Simulation summary

formula  symmetry  system  functional  remark  result
WTaS₄  Pm  2D slab, 2 ML  rev-vdW-DF2  -  N(E) within ~0.2 eV of EF 0.460 states/eV per atom
indium bismuthide  P4/nmm  (001) facet, film thickness 20.1 Å  DFT-PBE  doubtful  N(E) within ~0.2 eV of EF 0.294 states/eV per atom
NbTa₂Ge₆  C222  (001) facet, film thickness 13.6 Å  DFT-PBE  -  N(E) within ~0.2 eV of EF 0.654 states/eV per atom
CsCl-type RhMg  -  -  revPBE  doubtful  N(E) within ~0.2 eV of EF 0.601 states/eV per atom
Mo₂WNb₂  C2/m  (001) facet, film thickness 8.2 Å  DFT (LDA)  -  N(E) within ~0.2 eV of EF 1.006 states/eV per atom
Sb₂InP₃  P6̄m2  (112̄0) facet, film thickness 4.7 Å  DFT-PBE  -  N(E) within ~0.2 eV of EF 0.549 states/eV per atom
HfTi₂CN₂  I4/mmm  (110) facet, film thickness 8.8 Å  DFT-r2SCAN  -  N(E) within ~0.2 eV of EF 0.288 states/eV per atom
NiCoGeSi₃  -  (112̄0)-oriented slab, thickness ≈ 8 Å, Pd substituted for the outermost Co  DFT-r2SCAN  -  N(E) within ~0.2 eV of EF 0.182 states/eV per atom
ordered PtS₀.₅SeTe₀.₅  P3m1  2D slab, 2 ML  DFT (LDA)  -  N(E) within ~0.2 eV of EF 0.248 states/eV per atom
AuLaSb₂  P4/nmm  (100) facet, film thickness 8.8 Å  DFT-PBEsol  doubtful  N(E) within ~0.2 eV of EF 0.397 states/eV per atom
zinc-blende GaBi  F-43m  (110) surface, 6.7 Å film  RPBE  -  N(E) within ~0.2 eV of EF 0.160 states/eV per atom
cobalt monoboride  Pnma  (100) facet, film thickness 5.2 Å  DFT-PBE  -  N(E) within ~0.2 eV of EF 0.825 states/eV per atom
GaPtLi₂  F4̄3m  (110) facet, film thickness 6.3 Å  DFT-PBE  -  N(E) within ~0.2 eV of EF 0.428 states/eV per atom
NiTiSi₄  R3̄m  -  DFT-PBE  -  N(E) within ~0.2 eV of EF 0.344 states/eV per atom
monoclinic cobalt diantimonide  P2₁/c  (001) facet, film thickness 11.7 Å  DFT-PBE  -  N(E) within ~0.2 eV of EF 0.642 states/eV per atom
MgSiTe₃  R3m  -  DFT-r2SCAN  doubtful: the k-mesh, or the interpolation on it, may be too coarse  N(E) within ~0.2 eV of EF 0.442 states/eV per atom
VTiTe₄  P2/m  2D slab, 1-layer  rVV10  -  N(E) within ~0.2 eV of EF 0.549 states/eV per atom; spin polarization ratio near the Fermi energy 47.32 %; maximum local spin moment 1.374 μ_B
MoCr₂S₆  C2/m  2D slab, 1-layer  PBE+D3(BJ)  -  N(E) within ~0.2 eV of EF 0.570 states/eV per atom; spin polarization ratio near the Fermi energy 57.09 %; maximum local spin moment 0.711 μ_B
cupric oxide  P4₂/mmc  (101) facet, film thickness 5.1 Å  PW91  -  N(E) within ~0.2 eV of EF 0.708 states/eV per atom
rhombohedral Sb  R-3m  (0001) surface, 11.0 Å film  DFT-PBEsol  -  N(E) within ~0.2 eV of EF 0.091 states/eV per atom
fcc copper  -  (001) facet, film thickness 3.6 Å  DFT-PBEsol  -  N(E) within ~0.2 eV of EF 0.346 states/eV per atom
HfSnSe4  P2/m  sheet, 2 layers  r2SCAN+rVV10  -  N(E) within ~0.2 eV of EF 0.172 states/eV per atom
CoFe  R-3m  (11-20) surface, 7.5 Å film  WC  -  N(E) within ~0.2 eV of EF 1.237 states/eV per atom; spin polarization ratio near the Fermi energy -53.39 %; maximum local spin moment 2.892 μ_B
TaNbC  P3m1  (112̄0) facet, film thickness 4.7 Å  DFT (LDA)  -  N(E) within ~0.2 eV of EF 0.852 states/eV per atom
scandium dodecaboride  Fm3̄m  (001) facet, film thickness 11.1 Å  optB88-vdW  -  N(E) within ~0.2 eV of EF 0.160 states/eV per atom
rocksalt titanium nitride  -  (110) facet, film thickness 7.5 Å  DFT-PBEsol  -  N(E) within ~0.2 eV of EF 0.490 states/eV per atom
FeCeSi  -  (100)-oriented slab, slab thickness of about 8 Å, surface indexed in the ordered cell  DFT-PBE  doubtful: the average over energy may be far from the value at the Fermi level itself, and can even change the other way  N(E) within ~0.2 eV of EF 1.234 states/eV per atom
rocksalt lanthanum phosphide  Fm3̄m  (001) facet, film thickness 12.1 Å  WC  doubtful  N(E) within ~0.2 eV of EF 0.052 states/eV per atom
MoVC  I4̄m2  (100) facet, film thickness 4.2 Å  DFT-PBEsol  -  N(E) within ~0.2 eV of EF 0.989 states/eV per atom
NiAs-type nickel bismuthide  -  -  DFT (LDA)  -  N(E) within ~0.2 eV of EF 0.651 states/eV per atom
gamma-titanium aluminide  -  (101) facet, film thickness 11.5 Å  DFT-PBEsol  -  N(E) within ~0.2 eV of EF 1.208 states/eV per atom
NiRu₂Si₆  Immm  (100) facet, film thickness 5.8 Å  DFT-PBEsol  -  N(E) within ~0.2 eV of EF 0.472 states/eV per atom